First-principles data

Cs2GeTe4Zn (C2/c) by r²SCAN+rVV10 => volumetric mass density 4.86 g/cm3, signed distance to the hull of all other phases (positive above) -2 meV atom⁻¹, energy of cohesion 2.92 eV atom⁻¹
CuO2Pt (Pmna) by r²SCAN+rVV10 => ΔHf -0.70 eV atom⁻¹
trigonal BaSi2 (P-3m1) by r²SCAN+rVV10 => shear modulus G 43 GPa, Young's modulus E 104 GPa
(3 1 0) InTe3 surface (Im-3m) by r²SCAN+rVV10 => surface energy per unit area 0.33 J m⁻²
BIn3O6 (P63/m) by r2SCAN meta-GGA => ΔHf -1.96 eV atom⁻¹
(1 0 0) GeN2Sr surface (P21/c) by r2SCAN meta-GGA => ionization potential 2.85 eV
HfN4TiZn2 (Pmn21) by r2SCAN meta-GGA => average volume per atom 12.6 A^3/atom
IrSb3Th (Pbcm) by r2SCAN meta-GGA => ΔHf -0.68 eV atom⁻¹
Ge10Te3 (Im-3) by r²SCAN+rVV10 => average volume per atom 24.7 A^3/atom
tetragonal OSZr (P4/nmm) by HSE06 hybrid DFT => calculated minimum vertical gap between the valence and conduction bands 1.66 eV
(01-12) Th2Zn17 surface (R-3m) by r2SCAN meta-GGA => surface energy per unit area 1.33 J m⁻²
AgTe2Tm (P-3m1) by r²SCAN+rVV10 => ΔHf -1.05 eV atom⁻¹